Task: estimate the HSEsol result for Au2Ag2La [#71] (remark: doubtful: the cell and its end members may not have kept one structure).
Answer: enthalpy of mixing ΔH_mix from the I4/mmm end members LaAu4 and LaAg4 -38.47 meV/atom